Computed values

Compound & Symmetry & Functional & Computed band-gap energy [eV] \\
\hline
tetragonal PbTiO3 & P4mm & GW (G₀W₀@PBE) & 3.82 \\
CdSe$_{2}$Sn & R-3m, no. 166 & PBE & 0.00 \\